## triclinic MgMo2O2(PO4)2 (P1)
r2SCAN+U results
net magnetic moment: 0.00 μB per atom

## rhombohedral Rb6IF12 (R-3)
DFT (r2SCAN) results
net magnetic moment: 0.05 μB per atom